First-principles data

- trigonal YAgTe₂ (P3̄m1, #164): HSE06 calculated band gap 1.18 eV
- NaCrSn2Se6 (P-31m): r²SCAN+rVV10 largest atomic moment 2.88 μB, magnetisation 0.00 T, lead of parallel spins over the best other order -29.9 meV per magnetic atom
- trigonal LuH (P3̄m1, #164): r2SCAN volume 15.4 Å³/atom
- Pb2OF2 (P42/mcm): HSE06 calculated least direct gap 3.95 eV